olivine LMP by PBE+D3 (remark: D3 may have made this false) => ε(0) 10.3
Ba2Cu3O4Cl2 (#139) by r²SCAN => magnetic moment 0.09 μB/atom